Computed values

With rev-vdW-DF2//r²SCAN+rVV10, we obtain for the reaction CH3* + H* → CH4(g) (recombinative desorption) at two neighbouring rebonded atoms at a step's foot (Si-CH3 and Si-H) on otherwise adsorbate-free Si(001)-(2×1) slab containing rebonded SB steps (4.73 nm² supercell) (remark: not checked against measurements; a structure isn't fully relaxed; its electronic state is in doubt; other bonds change too; the steps were kept buckled, though a level form with spins is lower in some methods) a reaction energy including product desorption of 1.79 eV and a reaction energy to the adsorbed products, before desorption of 1.62 eV.
Calculations on gaseous BCl2(OtBu) (name: (tert-butoxy)dichloroborane) with ωB97X-D3(BJ) yield a zero-point energy correction of 3.657 eV.